First-principles data

Calculations on ordered Mg0.875Zn0.125 in P-6m2, no. 187 with GGA-PBEsol yield a volume of 21.1 Å³ per atom. Calculations on Al3AsS3 in Cm with GGA-PBEsol yield a volume of 22.2 Å³ per atom.